Within rev-vdW-DF2, O3 adsorbed on Ir(111) precovered with 1.9 hfac per nm² (1.61 nm² cell, hfac: hexafluoroacetylacetonate) (remark: the layer rearranges into a higher form than its reference, and a lower one may exist; an adsorbed state may be short-lived; it may split as it lands) is found to have a shortest bond from adsorbate O to surface Ir of 1.98 Å and a longest O-O bond length within the adsorbate of 1.45 Å.